With r²SCAN, we obtain for Ga5N2PBi2 in R3m a ρ of 6.843 g/cc, a mean NN distance of 2.258 Å, a lattice parameter a of 3.283 Å, a unit cell dimension c of 64.39 Å and a mean distance between the bismuth site and the 4 closest atoms of 3.151 Å.
Calculations on Bi₂TeSe₂ in C2/m with r²SCAN+D3(BJ) yield a ρ of 7.516 g/cc, a mean NN distance of 2.928 Å, a lattice parameter a of 20.37 Å, a cell length b of 4.224 Å, a unit cell dimension c of 7.297 Å and a conventional unit cell angle β of 98.10 deg. In the lab, Bi2TeSe2 (tetradymite structure, R-3m) shows a density of 7.94 g/cm³ (from X-ray cell).
With GGA-PBEsol, we obtain for SrNiGa6 in P4/mmm a ρ of 6.520 g/cc, a mean NN distance of 2.571 Å, a lattice parameter a of 4.240 Å, a unit cell dimension c of 8.001 Å and a mean distance between the strontium site and the 16 closest atoms of 3.340 Å.
Calculations on CNb2 in P-3m1 with r²SCAN yield a ρ of 7.761 g/cc, a mean NN distance of 2.197 Å, a lattice parameter a of 3.132 Å, a unit cell dimension c of 4.981 Å and a mean distance between the niobium site and the 3 closest atoms of 2.197 Å. Experiment gives CNb2 (P-3m1) a density of 7.85 g/cm³ (Mo2C type, x-ray) and a = 3.122, c = 4.964 Å (Mo2C type).